| crystal | space group | functional | bulk modulus B [GPa] |
|---|---|---|---|
| Cd3ZnSTe3 | R3m | PET-OMAD-S (machine-learned potential) | 45 |